Calculated properties

Au [Fm-3m], in tension along [100], other stresses relaxed by DFT (r2SCAN) (remark: past the first instability in r2SCAN) => length of the most stretched Au–Au bond at 25% tensile strain 3.219 Å, length of the most stretched Au–Au bond at 27.5% tensile strain 3.257 Å, length of the most stretched Au–Au bond at 30% tensile strain 3.296 Å, length of the most stretched Au–Au bond at 32.5% tensile strain 3.335 Å, length of the most stretched Au–Au bond at 35% tensile strain 3.375 Å, length of the most stretched Au–Au bond at 37.5% tensile strain 3.416 Å